| compound | system | functional | remark | net s spin on the atom (in its PAW sphere) [electrons] | net p spin on the atom (in its PAW sphere) [electrons] | net d spin on the atom (in its PAW sphere) [electrons] |
|---|---|---|---|---|---|---|
| non-crystalline InGaZnO4 | Ga atom (neighbours O at 1.83, 1.86, 1.86 and 1.87 Å; nearest metal Zn at 2.81 Å; 2.53 Å from the defect) at interstitial H (charge 0; as H on metal; nearest metals Zn at 2.0 Å, Ga at 2.3 Å, Ga at 2.5 Å, Zn at 2.6 Å and Zn at 2.7 Å) | HSE06 on r2SCAN geometries | a learned potential made the glass; the structure isn't a minimum in HSE06; this form is never the stable one in HSE06 | -0.002 | -0.002 | 0.001 |